rev-vdW-DF2//r²SCAN+rVV10 gives the reaction O(surface) + 2 HCl(g) → 2 Cl(surface) + H2O(g) on SiO₂(0001) (α-quartz, initially bare, Si-O-Si terminated) after O → 2 Cl substitution at 1.4 sites/nm² (lateral cell area of 1.44 nm²) (remark: not checked against measurements; a rebuilt layer, which a real surface needn't reach) a mean energy change of the reaction on going from zero to this coverage of -0.06 eV and a coverage-averaged reaction energy, 0.7 nm⁻² → this coverage of 0.07 eV.